Computed values

Crystal; Symmetry; System; Method; Remark; Result
(001) SrGeSe3 surface; C2/m; 9.4 Å film; MS-B86bl; -; valence band maximum below the vacuum level 5.1 eV
(010) CaNi2P4 surface; Fddd; 9.2 Å film; SevenNet-l3i5 (machine-learned potential); -; surface formation energy 0.6 J/m^2
(100) Pd8Al2Sb surface; C2/m; 19.8 Å film; DFT (r2SCAN); -; surface formation energy 1.7 J/m^2
NbNi4Al5; P4/mmm; -; HISS+SOC; -; near-Fermi-level density of states (DOS, window half-width ≈ 0.2 eV) 0.257 states/eV per atom
Hf2TiS6; -; neutral vacancy on the sulfur sublattice in a sheet, 36-atom cell; DFT (PBEsol); doubtful: the moment doesn't fit the electron count, so bands are partly filled on this k-mesh; "total spin magnetic moment of the cell 0.520 μB; largest single-site spin moment (m_max) 0.100 μB"
TiGeTe4; Cmc21; two-dimensional structure, 1 layer; HSE06+D3(BJ); -; E_vac − E_CBM 3.9 eV
Zr5Se8; R-3m; -; BLYP; -; near-Fermi-level density of states (DOS, window half-width ≈ 0.4 eV) 0.459 states/eV per atom
YRh2B2C; Fmmm; -; DFT (PBEsol); -; average volume per atom 12 A^3/atom
CaRhSb2; R3m; substitutional cadmium on the antimony site (site 2 of 2), 1 in 16; DFT (PBEsol); -; near-Fermi-level density of states (DOS, window half-width ≈ 0.4 eV) 0.452 states/eV per atom
BaSr2Zn; C2/m; substitutional magnesium on the zinc site, 1 in 8; DFT (PBEsol); -; near-Fermi-level density of states (DOS, window half-width ≈ 0.4 eV) 1.023 states/eV per atom
Hf2WAl3; R-3m; -; MACE-MPA-0 (machine-learned potential); -; bulk modulus B 146 GPa
(100) BaPdCuSb2 surface; P4/nmm; 9.3 Å film; hybrid DFT (HSE06); -; near-Fermi-level density of states (DOS, window half-width ≈ 0.2 eV) 0.333 states/eV per atom